Within LAK on r²SCAN geometries, an In atom (bonded to 6 O; 3.18 Å from the defect) at interstitial H (charge -1; as a hydroxyl; nearest metals Ga at 2.6 Å, Zn at 2.6 Å, Zn at 2.8 Å, In at 2.9 Å and In at 3.1 Å) in InGaZnO₄ (amorphous) (remark: such values missed their lab check, which had only other elements; a learned potential made the glass; metals trap two of the electrons, and in HSE06 such forms are almost never as stable as charge +1) is found to have a quadrupole coupling C_Q of ¹¹⁵In of 122 MHz.